- rhombohedral trifluoride-structured aluminum fluoride (112̄0) covered by ruthenium aluminide (110): r2SCAN+rVV10 with HSE06 band edges electron Schottky barrier 1.67 eV
- sodium niobate/KₓAg₁₋ₓTaO₃ (x = 0.5) heterojunction (substrate: SrTiO₃(001)): a dielectric-dependent hybrid+SOC valence-band offset (NaNbO₃ minus K₀.₅Ag₀.₅TaO₃) -0.391 eV, calculated energy gap of NaNbO₃ 3.481 eV, calculated energy gap of K₀.₅Ag₀.₅TaO₃ 3.496 eV
- β-AlₓIn₁₋ₓGaO₃ (x = 0.5)/β-Al₁.₂₅In₀.₅Ga₀.₂₅O₃ heterojunction (substrate: β-Ga₂O₃(001)): a dielectric-dependent hybrid+SOC (remark: this method failed a lab check: barrier for holes) valence-band offset (β-Al₀.₅In₀.₅GaO₃ minus β-Al₁.₂₅In₀.₅Ga₀.₂₅O₃) 0.343 eV
- vanadium disilicide on a boron arsenide (001) substrate: r2SCAN with HSE06 band edges (remark: this method failed a lab check: a barrier's change between two contacts on one III–V crystal; this method failed a lab check: a barrier's change between two nitrides or other such compounds on Si or Ge) electron Schottky barrier 1.28 eV, hole Schottky barrier 0.49 eV
- AuGa₂ on a c-BN(110) substrate: DFT-r2SCAN energy per unit interface area 3.65 J m⁻²
- crystalline WAlC₂ deposited on alumina: r2SCAN with HSE06 band edges (remark: a learned potential made the glass; doubtful) hole Schottky barrier 4.012 eV
- BaCo deposited on hafnium oxide: r2SCAN with HSE06 band edges (remark: a learned potential made the glass; doubtful) hole Schottky barrier 4.681 eV
- YGa₂ on an aluminum antimonide (001) substrate: DFT-r2SCAN energy per unit interface area 0.13 J m⁻²
- rutile-structured tin dioxide (100) covered by antimony(0001): r2SCAN+rVV10 with HSE06 band edges electron Schottky barrier -0.49 eV
- Sn-ended orthorhombic perovskite-structured strontium stannate (010) covered by rhodium(001): r2SCAN+rVV10 (remark: this method failed a lab check: a work of adhesion's change between two substrates) separation work 2.31 J m⁻², interfacial work of adhesion (bounded above by 2γ of the metal) 2.31 J m⁻², wetting angle 104 °
- Na(110) on BeAl2O4(101) (olivine structure): r2SCAN+rVV10 interfacial separation 1.37 angstrom
- B-ended aluminium diboride-structured zirconium diboride (0001) covered by gold(001): r2SCAN+rVV10 separation work 3.11 J m⁻², interfacial work of adhesion (bounded above by 2γ of the metal) 2.79 J m⁻², wetting angle 0 °, interfacial separation 2.08 angstrom
- tantalum disilicide (101̄0) (P6₄22)/Ce₂N₂Se(011̄1) (P3̄m1): r2SCAN+rVV10 with HSE06 band edges (remark: this method failed a lab check: a barrier's change between two metals on one substrate) electron Schottky barrier 0.58 eV, hole Schottky barrier 1.30 eV
- tin monoxide (001) (P4/nmm) on a BST50(110) (I4mm) [perovskite (100)] substrate: r2SCAN+rVV10 with HSE06 band edges valence-band offset (SnO minus BaSrTi₂O₆) 2.05 eV, conduction-band offset (SnO minus BaSrTi₂O₆) -1.01 eV
- Al₀.₂₅Ga₀.₇₅As₀.₇₅P₀.₂₅/ZnS₀.₅₆₂₅Se₀.₁₈₇₅Te₀.₂₅ heterojunction (substrate: GaAs(110)): HSE06+SOC valence-band offset (Al₀.₂₅Ga₀.₇₅As₀.₇₅P₀.₂₅ minus ZnS₀.₅₆₂₅Se₀.₁₈₇₅Te₀.₂₅) 0.509 eV, calculated energy gap of Al₀.₂₅Ga₀.₇₅As₀.₇₅P₀.₂₅ 1.772 eV, calculated energy gap of ZnS₀.₅₆₂₅Se₀.₁₈₇₅Te₀.₂₅ 2.132 eV
- PtSn on Ga2AsP(001): DFT-r2SCAN energy per unit interface area 0.84 J m⁻²